Crystal & Space group & Functional & Remark & ΔH_mix relative to Ta3B4 (Immm) and Nb3B4 (Immm) [meV atom⁻¹] \\
\hline
ordered Ta0.5Nb2.5B4 & No. 5 & r2SCAN+rVV10 & doubtful: it includes the strain energy of another functional's geometry & -3.768 \\